Relaxed structures from a DFT study of interstitial La at the 90° Shockley partial in Si (Fd-3m)

They can include metastable forms and reference structures, such as a clean host or a free molecule. Learned potentials proposed many of the starting structures, and made any amorphous part.

The defect in the dipole's cell (LaSi576, net moment 1 μB), relaxed in r2SCAN:
577
Lattice="18.8433 -18.9121 -0.0004 21.0148 18.9121 -0.0003 0 0 15.3992" pbc="T T T"
Si 16.459 -13.006 0.03
Si 23.096 -12.982 0.043
Si 18.672 -12.215 0.031
Si 25.268 -12.136 0.043
Si 11.934 -9.85 0.019
Si 25.243 -9.796 0.004
Si 7.478 -6.657 0.041
Si 9.707 -5.794 0.038
Si 30.733 3.527 0.021
Si 30.7 5.894 0.005
Si 32.96 6.663 0.02
Si 26.252 9.059 0.004
Si 28.491 9.858 0.024
Si 15.181 12.179 0.032
Si 21.769 12.198 0.023
Si 17.384 12.936 0.005
Si 23.981 12.992 0.036
Si 17.326 15.267 0.02
Si 19.48 16.134 0.049
Si 21.025 -16.153 0.079
Si 16.576 -15.365 0.065
Si 9.699 -3.377 0.06
Si 5.085 -2.75 0.091
Si 31.949 -2.799 0.092
Si 38.134 -0.409 0.08
Si 35.938 0.383 0.054
Si 35.391 2.709 0.071
Si 8.649 2.902 0.127
Si 4.355 3.575 0.091
Si 23.892 15.352 0.067
Si 4.762 -0.393 0.239
Si 2.511 0.402 0.157
Si 9.096 0.624 0.522
Si 32.686 -0.589 0.652
Si 11.358 0.631 1.427
Si 15.724 -0.402 1.707
Si 13.143 -3.481 1.826
Si 15.436 -2.748 1.831
Si 34.759 -0.608 1.805
Si 22.292 -0.403 1.835
Si 28.83 -0.446 1.821
Si 17.977 0.389 1.784
Si 24.509 0.41 1.84
Si 18.269 2.737 1.837
Si 11.774 2.914 1.789
Si 13.986 3.6 1.814
Si 15.279 -12.266 1.943
Si 15.269 -9.881 1.919
Si 21.947 -9.846 1.925
Si 28.521 -9.787 1.884
Si 17.502 -9.087 1.916
Si 10.813 -9.032 1.947
Si 24.143 -9.03 1.924
Si 30.736 -6.767 1.886
Si 17.534 -6.719 1.884
Si 24.161 -6.686 1.895
Si 13.08 -5.862 1.877
Si 19.762 -5.924 1.886
Si 26.37 -5.901 1.885
Si 19.859 -3.565 1.857
Si 26.436 -3.559 1.875
Si 22.085 -2.757 1.867
Si 28.652 -2.801 1.899
Si 24.911 2.747 1.872
Si 20.503 3.541 1.858
Si 27.198 3.517 1.922
Si 34.055 5.807 1.947
Si 14.049 5.941 1.856
Si 20.625 5.898 1.884
Si 27.314 5.886 1.91
Si 16.256 6.703 1.876
Si 22.856 6.695 1.897
Si 9.688 6.808 1.87
Si 16.282 9.048 1.911
Si 22.9 9.056 1.922
Si 11.901 9.826 1.879
Si 18.486 9.833 1.918
Si 25.13 9.845 1.934
Si 18.463 12.181 1.949
Si 17.715 -16.159 1.99
Si 19.908 -15.355 1.997
Si 19.792 -13.001 1.959
Si 21.989 -12.199 1.961
Si 10.827 -6.629 1.951
Si 32.922 -5.988 1.976
Si 6.325 -5.889 1.972
Si 32.898 -3.656 2.048
Si 6.258 -3.517 2.005
Si 35.094 -2.912 1.961
Si 8.476 -2.652 2.021
Si 31.742 2.66 2.014
Si 5.449 2.768 2.025
Si 34.084 3.393 1.958
Si 7.573 3.667 2.039
Si 7.511 5.999 1.973
Si 29.575 6.641 1.962
Si 29.605 9.041 1.952
Si 25.115 12.214 1.958
Si 20.658 12.984 1.954
Si 20.566 15.338 1.983
Si 22.758 16.142 1.999
Si 1.454 -0.409 2.081
Si 39.068 0.397 2.053
Si 5.826 0.421 2.188
Si 31.161 0.331 2.277
Si 8.1 -0.312 2.38
Si 12.367 -0.307 3.423
Si 14.653 0.404 3.605
Si 12.024 -2.65 3.741
Si 19.028 -0.412 3.729
Si 25.567 -0.404 3.746
Si 27.785 0.377 3.723
Si 14.987 2.749 3.733
Si 10.775 3.765 3.739
Si 18.624 -9.865 3.843
Si 14.159 -9.067 3.839
Si 20.839 -9.066 3.843
Si 27.42 -9.043 3.812
Si 14.188 -6.684 3.805
Si 20.863 -6.709 3.813
Si 27.416 -6.724 3.808
Si 29.635 -6.042 3.805
Si 16.436 -5.917 3.803
Si 23.075 -5.902 3.815
Si 29.64 -3.736 3.809
Si 16.53 -3.554 3.765
Si 23.163 -3.55 3.789
Si 18.784 -2.765 3.778
Si 25.378 -2.755 3.79
Si 21.263 0.402 3.765
Si 21.577 2.748 3.786
Si 28.308 2.695 3.847
Si 17.208 3.536 3.763
Si 23.833 3.547 3.805
Si 17.318 5.893 3.798
Si 23.959 5.908 3.822
Si 10.779 6.071 3.784
Si 19.536 6.687 3.812
Si 26.209 6.687 3.842
Si 12.996 6.752 3.785
Si 19.577 9.042 3.841
Si 12.998 9.074 3.808
Si 15.2 9.831 3.844
Si 21.023 -16.158 3.927
Si 16.526 -15.387 3.888
Si 16.436 -13.024 3.869
Si 23.088 -12.993 3.891
Si 18.655 -12.226 3.872
Si 25.258 -12.154 3.891
Si 11.925 -9.87 3.865
Si 25.224 -9.821 3.852
Si 7.48 -6.659 3.892
Si 9.709 -5.795 3.888
Si 9.702 -3.378 3.91
Si 5.085 -2.753 3.941
Si 37.871 -0.422 3.904
Si 35.538 0.337 3.871
Si 35.313 2.706 3.878
Si 4.352 3.568 3.939
Si 30.687 5.821 3.907
Si 32.934 6.639 3.875
Si 26.252 9.062 3.859
Si 21.79 9.84 3.85
Si 28.492 9.858 3.881
Si 15.175 12.163 3.893
Si 21.768 12.199 3.877
Si 17.36 12.962 3.883
Si 23.981 12.99 3.887
Si 17.289 15.304 3.932
Si 23.892 15.349 3.918
Si 19.446 16.145 3.906
Si 31.77 -2.862 3.975
Si 2.521 0.4 4.003
Si 8.651 2.902 3.976
Si 30.636 3.425 3.951
Si 4.769 -0.396 4.089
Si 31.14 -0.629 4.447
Si 9.101 0.624 4.37
Si 11.359 0.632 5.277
Si 28.943 -0.638 5.459
Si 15.714 -0.401 5.56
Si 17.964 0.39 5.639
Si 11.773 2.914 5.639
Si 28.519 -9.788 5.735
Si 30.73 -6.772 5.742
Si 17.547 -6.706 5.731
Si 24.144 -6.707 5.744
Si 13.08 -5.865 5.726
Si 19.777 -5.914 5.734
Si 26.347 -5.94 5.732
Si 19.876 -3.556 5.706
Si 26.388 -3.609 5.718
Si 13.141 -3.483 5.676
Si 28.596 -2.928 5.713
Si 15.433 -2.749 5.682
Si 22.107 -2.748 5.714
Si 22.34 -0.397 5.686
Si 24.578 0.41 5.692
Si 18.266 2.738 5.688
Si 24.928 2.751 5.732
Si 20.501 3.542 5.711
Si 13.984 3.602 5.664
Si 14.047 5.943 5.706
Si 20.624 5.898 5.735
Si 16.255 6.702 5.728
Si 22.856 6.695 5.749
Si 9.688 6.808 5.721
Si 11.901 9.823 5.735
Si 17.686 -16.161 5.816
Si 19.887 -15.363 5.833
Si 13.088 -13.034 5.799
Si 19.781 -13.007 5.802
Si 15.313 -12.226 5.792
Si 21.979 -12.208 5.806
Si 15.288 -9.854 5.766
Si 21.937 -9.856 5.772
Si 17.518 -9.069 5.763
Si 10.813 -9.039 5.795
Si 24.132 -9.047 5.772
Si 10.827 -6.633 5.8
Si 32.913 -5.974 5.814
Si 6.328 -5.891 5.822
Si 34.994 -2.78 5.834
Si 38.992 0.389 5.824
Si 27.218 3.515 5.768
Si 34.17 3.505 5.813
Si 27.316 5.883 5.771
Si 7.511 5.999 5.822
Si 29.576 6.644 5.825
Si 16.281 9.045 5.765
Si 29.604 9.04 5.811
Si 22.901 9.055 5.772
Si 18.484 9.833 5.769
Si 25.131 9.846 5.787
Si 18.457 12.182 5.801
Si 25.117 12.214 5.808
Si 20.65 12.993 5.8
Si 20.558 15.35 5.829
Si 22.752 16.145 5.841
Si 32.854 -3.641 5.881
Si 6.262 -3.519 5.852
Si 8.479 -2.652 5.868
Si 1.405 -0.409 5.881
Si 34.594 -0.435 5.901
Si 31.939 2.668 5.857
Si 5.453 2.769 5.871
Si 7.576 3.668 5.888
Si 5.838 0.423 6.031
Si 8.108 -0.313 6.229
Si 32.324 0.336 6.192
Si 12.363 -0.307 7.275
Si 28.03 0.303 7.468
Si 14.647 0.406 7.457
Si 16.535 -3.55 7.613
Si 23.181 -3.537 7.642
Si 18.791 -2.761 7.625
Si 12.022 -2.651 7.591
Si 25.401 -2.744 7.638
Si 19.034 -0.409 7.572
Si 25.724 -0.4 7.556
Si 21.274 0.402 7.6
Si 21.583 2.75 7.636
Si 14.982 2.751 7.583
Si 17.204 3.536 7.613
Si 10.774 3.765 7.59
Si 17.316 5.891 7.649
Si 10.779 6.071 7.635
Si 12.995 6.752 7.638
Si 16.566 -15.357 7.741
Si 16.462 -12.998 7.719
Si 23.087 -12.992 7.737
Si 18.675 -12.208 7.723
Si 25.258 -12.153 7.74
Si 11.93 -9.861 7.718
Si 18.636 -9.849 7.693
Si 25.225 -9.82 7.701
Si 14.166 -9.059 7.689
Si 20.849 -9.055 7.693
Si 27.421 -9.039 7.664
Si 7.48 -6.657 7.744
Si 14.192 -6.679 7.655
Si 20.874 -6.697 7.664
Si 27.422 -6.719 7.661
Si 29.641 -6.031 7.663
Si 16.442 -5.913 7.651
Si 23.087 -5.892 7.666
Si 9.709 -5.796 7.738
Si 29.646 -3.724 7.655
Si 28.383 2.655 7.651
Si 35.369 2.751 7.739
Si 23.841 3.549 7.657
Si 30.716 5.792 7.743
Si 23.959 5.909 7.675
Si 19.534 6.685 7.66
Si 26.21 6.686 7.695
Si 32.95 6.652 7.726
Si 19.577 9.039 7.686
Si 12.998 9.075 7.663
Si 26.253 9.061 7.712
Si 15.197 9.842 7.691
Si 21.789 9.842 7.696
Si 28.492 9.859 7.734
Si 15.168 12.177 7.734
Si 21.769 12.201 7.718
Si 17.351 12.987 7.718
Si 23.981 12.995 7.731
Si 17.261 15.338 7.75
Si 21.019 -16.156 7.761
Si 9.701 -3.38 7.759
Si 31.785 -2.86 7.822
Si 5.087 -2.749 7.782
Si 37.988 -0.402 7.777
Si 2.504 0.4 7.808
Si 35.742 0.399 7.765
Si 8.65 2.902 7.826
Si 30.725 3.377 7.767
Si 4.35 3.568 7.78
Si 23.896 15.354 7.758
Si 19.438 16.15 7.752
Si 4.758 -0.394 7.912
Si 31.376 -0.574 8.24
Si 9.101 0.625 8.22
Si 11.358 0.633 9.129
Si 29.122 -0.583 9.322
Si 15.717 -0.402 9.407
Si 13.141 -3.481 9.525
Si 15.435 -2.749 9.53
Si 22.367 -0.395 9.506
Si 17.969 0.389 9.485
Si 24.621 0.396 9.481
Si 18.263 2.737 9.536
Si 11.772 2.916 9.491
Si 13.983 3.605 9.517
Si 13.109 -13.018 9.65
Si 15.332 -12.211 9.642
Si 15.297 -9.843 9.617
Si 21.95 -9.842 9.623
Si 28.52 -9.787 9.586
Si 17.526 -9.06 9.614
Si 10.815 -9.035 9.646
Si 24.145 -9.031 9.622
Si 30.734 -6.763 9.6
Si 17.551 -6.698 9.581
Si 24.163 -6.687 9.595
Si 13.081 -5.863 9.575
Si 19.781 -5.908 9.584
Si 26.369 -5.91 9.584
Si 19.88 -3.551 9.554
Si 26.434 -3.57 9.567
Si 28.652 -2.867 9.564
Si 22.113 -2.744 9.561
Si 24.957 2.739 9.568
Si 20.497 3.541 9.555
Si 27.265 3.48 9.582
Si 14.046 5.946 9.56
Si 20.622 5.896 9.582
Si 27.333 5.859 9.607
Si 16.254 6.704 9.576
Si 22.852 6.697 9.596
Si 9.687 6.808 9.572
Si 16.282 9.047 9.609
Si 22.899 9.058 9.619
Si 11.901 9.83 9.59
Si 18.485 9.836 9.609
Si 25.127 9.851 9.633
Si 18.463 12.185 9.628
Si 20.658 12.99 9.643
Si 17.732 -16.144 9.662
Si 19.92 -15.347 9.681
Si 19.799 -12.992 9.652
Si 21.994 -12.195 9.657
Si 10.827 -6.63 9.652
Si 32.921 -5.965 9.667
Si 6.324 -5.882 9.668
Si 32.864 -3.634 9.732
Si 6.259 -3.512 9.699
Si 35.013 -2.774 9.678
Si 8.477 -2.651 9.717
Si 1.478 -0.403 9.732
Si 34.738 -0.413 9.721
Si 39.109 0.414 9.671
Si 31.998 2.65 9.703
Si 5.444 2.769 9.719
Si 34.208 3.527 9.666
Si 7.569 3.667 9.737
Si 7.509 5.998 9.672
Si 29.594 6.622 9.657
Si 29.61 9.028 9.655
Si 25.115 12.219 9.654
Si 20.573 15.344 9.661
Si 22.765 16.146 9.683
Si 5.822 0.422 9.869
Si 32.514 0.343 10.043
Si 8.097 -0.311 10.071
Si 12.363 -0.307 11.125
Si 27.97 0.331 11.234
Si 14.649 0.404 11.306
Si 12.022 -2.651 11.441
Si 19.047 -0.409 11.413
Si 25.689 -0.394 11.392
Si 21.292 0.4 11.43
Si 14.985 2.748 11.432
Si 10.771 3.768 11.441
Si 18.643 -9.841 11.543
Si 14.171 -9.055 11.539
Si 20.856 -9.05 11.544
Si 27.426 -9.031 11.513
Si 14.193 -6.675 11.505
Si 20.877 -6.693 11.513
Si 27.428 -6.71 11.512
Si 29.646 -6.005 11.52
Si 16.444 -5.91 11.501
Si 23.09 -5.89 11.516
Si 29.669 -3.691 11.509
Si 16.536 -3.548 11.463
Si 23.187 -3.534 11.489
Si 18.792 -2.761 11.473
Si 25.409 -2.742 11.487
Si 35.908 0.42 11.547
Si 21.581 2.748 11.475
Si 28.389 2.66 11.512
Si 17.205 3.537 11.463
Si 23.838 3.542 11.482
Si 17.316 5.894 11.498
Si 23.958 5.904 11.515
Si 10.778 6.075 11.487
Si 19.535 6.685 11.507
Si 26.21 6.68 11.523
Si 12.994 6.76 11.491
Si 19.578 9.038 11.529
Si 12.998 9.086 11.518
Si 15.203 9.838 11.539
Si 21.79 9.842 11.545
Si 21.023 -16.152 11.622
Si 16.614 -15.341 11.588
Si 16.48 -12.984 11.569
Si 23.091 -12.988 11.59
Si 18.69 -12.199 11.574
Si 25.262 -12.149 11.591
Si 11.933 -9.856 11.569
Si 25.229 -9.815 11.552
Si 7.476 -6.651 11.587
Si 9.707 -5.793 11.587
Si 9.699 -3.376 11.61
Si 5.088 -2.748 11.635
Si 38.108 -0.399 11.601
Si 35.434 2.757 11.569
Si 30.749 3.361 11.593
Si 4.353 3.572 11.637
Si 30.728 5.789 11.587
Si 32.962 6.657 11.573
Si 26.252 9.06 11.552
Si 28.489 9.866 11.568
Si 15.186 12.171 11.573
Si 21.771 12.2 11.566
Si 17.374 12.968 11.556
Si 23.982 12.995 11.582
Si 17.312 15.313 11.562
Si 23.896 15.353 11.608
Si 19.478 16.145 11.589
Si 31.803 -2.804 11.662
Si 2.534 0.407 11.675
Si 8.646 2.904 11.676
Si 4.775 -0.391 11.774
Si 31.365 -0.499 11.933
Si 9.09 0.624 12.07
Si 11.352 0.631 12.977
Si 28.609 -0.673 13.201
Si 15.723 -0.402 13.255
Si 17.977 0.389 13.329
Si 24.592 0.402 13.324
Si 11.77 2.913 13.339
Si 28.526 -9.773 13.437
Si 17.552 -6.696 13.432
Si 24.136 -6.715 13.448
Si 26.338 -5.954 13.439
Si 13.081 -5.862 13.426
Si 19.781 -5.908 13.434
Si 19.878 -3.551 13.403
Si 26.377 -3.634 13.424
Si 13.142 -3.481 13.375
Si 28.582 -2.95 13.429
Si 15.436 -2.748 13.381
Si 22.109 -2.746 13.408
Si 22.347 -0.394 13.358
Si 18.269 2.737 13.384
Si 24.918 2.745 13.411
Si 20.504 3.541 13.403
Si 27.201 3.503 13.39
Si 13.983 3.6 13.364
Si 14.048 5.94 13.406
Si 20.624 5.899 13.431
Si 27.315 5.877 13.447
Si 16.255 6.704 13.427
Si 22.856 6.694 13.442
Si 9.69 6.819 13.424
Si 11.904 9.855 13.445
Si 17.719 -16.151 13.533
Si 19.911 -15.352 13.545
Si 13.131 -12.99 13.499
Si 19.793 -12.999 13.509
Si 15.351 -12.197 13.494
Si 21.988 -12.204 13.511
Si 21.94 -9.854 13.476
Si 15.304 -9.833 13.468
Si 17.531 -9.056 13.465
Si 10.814 -9.032 13.494
Si 24.133 -9.049 13.474
Si 30.746 -6.729 13.454
Si 10.827 -6.628 13.501
Si 32.945 -5.964 13.503
Si 6.324 -5.887 13.52
Si 32.921 -3.632 13.532
Si 35.092 -2.836 13.498
Si 35.046 -0.476 13.494
Si 39.131 0.413 13.543
Si 32.139 2.739 13.486
Si 34.325 3.561 13.511
Si 7.514 6.006 13.524
Si 29.57 6.654 13.469
Si 16.283 9.048 13.461
Si 29.602 9.05 13.489
Si 22.9 9.056 13.468
Si 18.49 9.824 13.457
Si 25.129 9.846 13.48
Si 18.473 12.169 13.473
Si 25.114 12.216 13.505
Si 20.663 12.985 13.495
Si 20.58 15.339 13.516
Si 22.769 16.145 13.539
Si 6.257 -3.515 13.553
Si 8.474 -2.65 13.569
Si 1.494 -0.401 13.595
Si 32.905 0.338 13.565
Si 5.448 2.772 13.574
Si 7.573 3.672 13.589
Si 5.821 0.424 13.736
Si 8.096 -0.311 13.93
La 30.427 0.664 14.788
Si 12.366 -0.307 14.973
Si 14.654 0.403 15.154
Si 23.142 -3.567 15.346
Si 16.535 -3.55 15.313
Si 18.789 -2.762 15.323
Si 25.357 -2.803 15.346
Si 12.022 -2.65 15.291
Si 25.474 -0.46 15.305
Si 19.04 -0.41 15.265
Si 27.643 0.316 15.258
Si 21.279 0.402 15.287
Si 14.988 2.748 15.281
Si 21.58 2.749 15.33
Si 17.209 3.535 15.311
Si 23.834 3.548 15.341
Si 10.773 3.765 15.289
Si 17.319 5.892 15.347
Si 10.78 6.071 15.333
Si 12.997 6.751 15.335
Si 18.629 -9.858 15.397
Si 14.169 -9.056 15.39
Si 20.841 -9.065 15.396
Si 27.445 -9 15.367
Si 14.192 -6.676 15.357
Si 20.857 -6.712 15.367
Si 27.462 -6.666 15.364
Si 16.442 -5.912 15.352
Si 23.065 -5.914 15.369
Si 29.686 -5.916 15.374
Si 29.726 -3.561 15.383
Si 28.218 2.705 15.354
Si 23.956 5.908 15.367
Si 19.537 6.687 15.36
Si 26.208 6.682 15.379
Si 19.577 9.042 15.387
Si 13.002 9.073 15.358
Si 15.201 9.843 15.391
Si 21.791 9.84 15.397
